Calculated properties

Fe7Ir [No. 123], Cu atom occupying an Ir lattice site, 1 in 4 | PBEsol | electronic density of states near the Fermi level (within about 0.4 eV): 0.935 states/eV per atom | near-E_F spin polarization: 16.43 % | total magnetic moment per cell: 66.99 μB | maximum atom-resolved spin moment: 2.421 μB
MgZr3Ti2 [No. 123], neutral missing Ti atom, 24-atom cell | HSE06 | electronic density of states near the Fermi level (within about 0.4 eV): 0.724 states/eV per atom
TiIr2Ga [No. 123], neutral Ga-on-Ti antisite defect, 32-atom cell | PBEsol | electronic density of states near the Fermi level (within about 0.4 eV): 0.394 states/eV per atom
Ta2Sn2S7Se [No. 156], Sb atom occupying a S lattice site (site 1 of 7), 1 in 28 | optB88-vdW | electronic density of states near the Fermi level (within about 0.4 eV): 0.351 states/eV per atom
α-tin(II) oxide, Te atom occupying a Sn lattice site, 1 in 16 | r2SCAN+rVV10 | electronic density of states near the Fermi level (within about 0.4 eV): 0.058 states/eV per atom
Al5Ge [Cmmm], neutral Ge-on-Al antisite (site 3 of 3), 36-atom cell | r2SCAN+rVV10 | electronic density of states near the Fermi level (within about 0.4 eV): 0.378 states/eV per atom
Fe2Ni7 [P-31m], neutral Ni vacancy (next to 6 Fe and 6 Ni), 27-atom cell | r2SCAN | electronic density of states near the Fermi level (within about 0.4 eV): 0.897 states/eV per atom | near-E_F spin polarization: -64.48 % | total magnetic moment per cell: 31.34 μB | maximum atom-resolved spin moment: 3.051 μB
Cu3BiO4 [No. 223], neutral missing Bi atom, 32-atom cell | GAM | electronic density of states near the Fermi level (within about 0.4 eV): 0.572 states/eV per atom
tungsten diarsenide [No. 12], Mn atom occupying a W lattice site, 1 in 12 | HSE03 | electronic density of states near the Fermi level (within about 0.4 eV): 0.331 states/eV per atom | near-E_F spin polarization: 2.27 % | total magnetic moment per cell: 4.128 μB | maximum atom-resolved spin moment: 3.969 μB
RhNiAl2 [No. 123], Ge atom occupying an Al lattice site (site 1 of 2), 1 in 12 | PBEsol | electronic density of states near the Fermi level (within about 0.4 eV): 0.494 states/eV per atom
Mn2Fe5Co [No. 156] | LDA (VWN) | electronic density of states near the Fermi level (within about 0.4 eV): 1.295 states/eV per atom
YbPt3 [No. 221] | r2SCAN | electronic density of states near the Fermi level (within about 0.4 eV): 0.735 states/eV per atom
SnGe2Si4 [No. 1], Sb atom occupying a Sn lattice site (next to 1 Ge, 1 Si and 2 Sn), 1 in 4 | PBEsol | electronic density of states near the Fermi level (within about 0.4 eV): 0.198 states/eV per atom
ScPt5Pd2 [No. 12], Au atom occupying a Pt lattice site (next to 8 Pt and 4 Sc), 1 in 20 | r2SCAN | electronic density of states near the Fermi level (within about 0.4 eV): 0.884 states/eV per atom
MnPt4Zn3 [No. 47] | r2SCAN | electronic density of states near the Fermi level (within about 0.4 eV): 0.231 states/eV per atom | near-E_F spin polarization: -6.31 % | Hill shear modulus: 74.03 GPa | Young's modulus E in the Hill approximation: 196.8 GPa | maximum atom-resolved spin moment: 4.177 μB | polycrystalline Poisson's ratio ν (Hill average): 0.329
TaHg3 [No. 221] | rSCAN | electronic density of states near the Fermi level (within about 0.4 eV): 0.405 states/eV per atom
Zr5TiZn4 [No. 123] | r2SCAN+SOC | electronic density of states near the Fermi level (within about 0.4 eV): 0.751 states/eV per atom
Ga3AlNP3 [R3m], neutral Ga vacancy (next to 1 Ga and 3 N), 32-atom cell | PBEsol | electronic density of states near the Fermi level (within about 0.4 eV): 0.149 states/eV per atom
MgInVO4 [No. 74], Pb atom occupying an In lattice site, 1 in 4 | OFR2 | electronic density of states near the Fermi level (within about 0.4 eV): 0.254 states/eV per atom | near-E_F spin polarization: 99.99 % | total magnetic moment per cell: 7 μB | maximum atom-resolved spin moment: 1.628 μB
ZrV2B2 [No. 139], Nb atom occupying a vanadium lattice site, 1 in 10 | optB88-vdW | electronic density of states near the Fermi level (within about 0.4 eV): 0.522 states/eV per atom
AlB2-type ZrB2 [P6/mmm] | HSE06 | electronic density of states near the Fermi level (within about 0.4 eV): 0.080 states/eV per atom
TiMnGaC [P-6m2], neutral C vacancy, 32-atom cell | r2SCAN+rVV10 | electronic density of states near the Fermi level (within about 0.4 eV): 0.583 states/eV per atom | near-E_F spin polarization: -1.14 % | total magnetic moment per cell: 18.65 μB | maximum atom-resolved spin moment: 2.947 μB
ZrAgZn2 [No. 225], Al atom occupying a Zn lattice site, 1 in 16 | HISS | electronic density of states near the Fermi level (within about 0.4 eV): 0.342 states/eV per atom
Ti2CoIn [P-1] | HSE03 | electronic density of states near the Fermi level (within about 0.4 eV): 0.633 states/eV per atom